DFT results

Calculations on copper interstitial near the heterointerface of an amorphous HfO<sub>2</sub> film on amorphous InGaZn<sub>4</sub>O<sub>7</sub> (1.7 Å into the amorphous InGaZn4O7 from interface 2, bonded to 4 O at charge +3, bonded to 3 O + 2 Zn at charge +1) with HSE (remark: one site in one model) yield a net spin moment (charge state +3) of 0.00 μB, a length of the Cu atom's shortest bond, to O (charge state +3) of 1.766 Å and an intrinsic atomic orbital (IAO) charge of the Cu atom (charge state +3) of 1.35 e.

Calculations on interstitial H near the interface of Al2O3 on cation-terminated In0.5Ga0.5As(001) (5.1 Å into the amorphous Al2O3 from interface 1, the upper cation-terminated (001) face of In0.5Ga0.5As against Al2O3, bonded to 1 O at charge +1, bonded to 2 Al at charge -1) with HSE (remark: one site in one model) yield a net spin moment (charge state +1) of 0.00 μB, a length of the H atom's shortest bond, to O (charge state +1) of 0.961 Å and an intrinsic atomic orbital (IAO) charge of the H atom (charge state +1) of 0.38 e.

Calculations on a Si dangling bond (backed by two Si and one O) with added O near the interface of HfO2/SiO2 on Si(001) (0.5 Å into the Si from interface 4, the lower (001) face of Si against SiO2) with HSE (remark: one site in one model; the passivant also bonds to other atoms) yield a net spin moment (charge state -1) of 0.00 μB, a length of the O atom's shortest bond, to Si (charge state -1) of 1.642 Å and an intrinsic atomic orbital (IAO) charge of the O atom (charge state -1) of -0.90 e.

Calculations on an O vacancy with added N near the interface of amorphous Al2O3 on bixbyite In2O3(001) (7.3 Å into the bixbyite In2O3 from interface 1) with HSE (remark: one site in one model; the defect moves or rebonds away from this site) yield a net spin moment (charge state +5) of 0.00 μB, a length of the N atom's shortest bond, to O (charge state +5) of 1.227 Å and an intrinsic atomic orbital (IAO) charge of the N atom (charge state +5) of 0.37 e.

With HSE, we obtain for an O vacancy near the interface of orthorhombic HfO2(100) on amorphous SiO2 (4.4 Å into the amorphous SiO2 from interface 1, at a site bonded to 2 Si) (remark: one site in one model) a net spin moment (charge state +1) of 1 μB, a shortest distance across the vacancy, Si-Si (charge state +1) of 4.68 Å and a largest Hirshfeld spin of one atom, on Si (charge state +1) of 0.63 μB.

With HSE06-D3(BJ) on r2SCAN+rVV10 geometries, we obtain for a single Br atom on free-standing monolayer hexagonal BN with a one-ring nanopore of six missing atoms, rimmed by 6 atoms each with one H (at the transition state for passing through) a net spin moment of 1 μB and a calculated gap between the filled and empty levels at Γ (in a periodic sheet of 72 atoms) of 1.51 eV.

With HSE, we obtain for Zn on Hf's site near the interface of amorphous HfO2 on amorphous InGa3Zn2O8 (2.5 Å into the amorphous HfO2 from interface 2, at a site bonded to 6 O) (remark: one site in one model) a net spin moment (charge state -1) of 1 μB, a length of the Zn atom's shortest bond, to O (charge state -1) of 1.919 Å, an intrinsic atomic orbital (IAO) charge of the Zn atom (charge state -1) of 1.52 e and a largest Hirshfeld spin of one atom, on O (charge state -1) of 0.80 μB.

With HSE, we obtain for indium interstitial near the heterointerface of an amorphous Al<sub>2</sub>O<sub>3</sub> film on amorphous InGa<sub>3</sub>Zn<sub>2</sub>O<sub>8</sub> (4.9 Å into the amorphous Al2O3 from interface 2, bonded to 5 O at charge +3, bonded to 2 O at charge +1) (remark: one site in one model; the defect moves or rebonds away from this site) a net spin moment (charge state +2) of 1 μB, a length of the In atom's shortest bond, to O (charge state +2) of 2.123 Å, an intrinsic atomic orbital (IAO) charge of the In atom (charge state +2) of 1.01 e and a largest Hirshfeld spin of one atom, on In (charge state +2) of 0.49 μB.

Calculations on one Ne atom on free-standing monolayer 1H-MoS2 with a vacancy of one Mo and three of its S neighbours (cut from the upper face) (in its physisorption well on the way out below) with r2SCAN+rVV10 (remark: the defect has reconstructed, with an atom moved to another site) yield a net spin moment of 0.00 μB.

With HSE, we obtain for an O vacancy next to 2 N incorporated in place of 2 O near the interface of an amorphous SiO<sub>2</sub> film on amorphous InGaZnO<sub>4</sub> in model 2 (2.3 Å into the amorphous InGaZnO4 from interface 1) (remark: one site in one model; involves a charge at which two N have bonded as N2 or its anion; the defect moves or rebonds away from this site; its depth differs with its charge) a net spin moment (charge state +5) of 1 μB and a largest Hirshfeld spin of one atom, on In (charge state +5) of 0.51 μB.

With HSE, we obtain for an extra F atom at the dangling bond of a C atom bound to three Si atoms in the vicinity of the SiO<sub>2</sub>/4H-SiC(11-20) interface (0.9 Å into the 4H-SiC from interface 2) (remark: one site in one model) a net spin moment (charge state 0) of 0.00 μB, a length of the F atom's shortest bond, to C (charge state 0) of 1.407 Å and an intrinsic atomic orbital (IAO) charge of the F atom (charge state 0) of -0.30 e.

Calculations on interstitial H near the SiO<sub>2</sub>/Si<sub>0.5</sub>Ge<sub>0.5</sub>(001) interface, with the Si<sub>0.5</sub>Ge<sub>0.5</sub> strained to Si (1.1 Å into the amorphous SiO2 from interface 2, bonded to 1 O at charge +1, bonded to 1 Si at charge -1) with HSE (remark: one site in one model) yield a net spin moment (charge state +1) of 0.00 μB, a length of the H atom's shortest bond, to O (charge state +1) of 0.998 Å and an intrinsic atomic orbital (IAO) charge of the H atom (charge state +1) of 0.41 e.

Calculations on a Si dangling bond (backed by three Si, a model of the Pb1 centre) with Sb in place of the Si near the interface of Si<sub>4</sub>O<sub>5</sub>N<sub>2</sub> on (001)-oriented Si (1.1 Å into the Si from interface 2) with HSE (remark: one site in one model) yield a net spin moment (charge state +2) of 0.00 μB, a length of the Sb atom's shortest bond, to O (charge state +2) of 2.313 Å and an intrinsic atomic orbital (IAO) charge of the Sb atom (charge state +2) of 0.55 e.

With HSE, we obtain for interstitial H near the interface of GeO2 on Ge(001) (0.3 Å into the amorphous GeO2 from interface 2, bonded to 1 O at charge +1, bonded to 1 Ge at charge -1) (remark: one site in one model; its rebonding leaves an atom further out short of a bond) a net spin moment (charge state -1) of 0.00 μB, a length of the H atom's shortest bond, to Ge (charge state -1) of 1.528 Å and an intrinsic atomic orbital (IAO) charge of the H atom (charge state -1) of -0.04 e.

Calculations on interstitial H near the interface of SiO2 on Ge(001) (7.2 Å into the Ge from interface 2, bonded to 2 Ge at charge +1, bonded to 1 Ge at charge -1) with HSE (remark: one site in one model) yield a net spin moment (charge state 0) of 1 μB, a length of the H atom's shortest bond, to Ge (charge state 0) of 1.680 Å, an intrinsic atomic orbital (IAO) charge of the H atom (charge state 0) of -0.07 e and a largest Hirshfeld spin of one atom, on Ge (charge state 0) of 0.23 μB.

With HSE, we obtain for an O vacancy with added N near the interface of amorphous SiO2 on β-Ga2O3(-201) (1.0 Å into the β-Ga2O3 from interface 1) (remark: one site in one model; the defect moves or rebonds away from this site) a net spin moment (charge state +3) of 2 μB, a length of the N atom's shortest bond, to O (charge state +3) of 1.202 Å, an intrinsic atomic orbital (IAO) charge of the N atom (charge state +3) of -0.17 e and a largest Hirshfeld spin of one atom, on O (charge state +3) of 0.86 μB.

Calculations on interstitial hydrogen close to the interface between pseudomorphic In<sub>0.5</sub>Ga<sub>0.5</sub>As and InP(001) (3.1 Å into the In0.5Ga0.5As from interface 1, bonded to 1 As at charge +1, bonded to 1 Ga at charge -1) with HSE (remark: one site in one model) yield a net spin moment (charge state +1) of 0.00 μB, a length of the H atom's shortest bond, to As (charge state +1) of 1.531 Å and an intrinsic atomic orbital (IAO) charge of the H atom (charge state +1) of -0.04 e.

With HSE, we obtain for interstitial hydrogen near the Si<sub>3</sub>N<sub>4</sub>/Si(001) heterointerface (1.5 Å into the amorphous Si3N4 from interface 2, bonded to 1 N at charge +1, bonded to 1 Si at charge -1) (remark: one site in one model) a net spin moment (charge state +1) of 0.00 μB, a length of the H atom's shortest bond, to N (charge state +1) of 1.012 Å and an intrinsic atomic orbital (IAO) charge of the H atom (charge state +1) of 0.32 e.

With HSE, we obtain for an O vacancy near the interface of amorphous HfO2 on amorphous Al2O3 (3.0 Å into the amorphous HfO2 from interface 1, at a site bonded to 3 Hf) (remark: one site in one model) a net spin moment (charge state +1) of 1 μB, a shortest distance across the vacancy, Hf-Hf (charge state +1) of 3.29 Å and a largest Hirshfeld spin of one atom, on Hf (charge state +1) of 0.27 μB.

With HSE, we obtain for a Si dangling bond (backed by three Si, a centre of the Pb family) with added H near the interface of interface model 2 of SiO<sub>2</sub> on Si(001) (1.3 Å into the Si from interface 2) (remark: one site in one model) a net spin moment (charge state 0) of 0.00 μB.

With HSE, we obtain for an O dangling bond (backed by one Si) with Cl in place of the O near the interface of SiO2 on Si0.75Ge0.25(110) strained to Si (5.8 Å into the amorphous SiO2 from interface 1) (remark: one site in one model) a net spin moment (charge state 0) of 0.00 μB, a length of the Cl atom's shortest bond, to Si (charge state 0) of 2.029 Å and an intrinsic atomic orbital (IAO) charge of the Cl atom (charge state 0) of -0.29 e.

Calculations on one Ar atom on free-standing graphene with a trivacancy (in its physisorption well) with HSE06-D3(BJ) on r2SCAN+rVV10 geometries yield a net spin moment of 1 μB.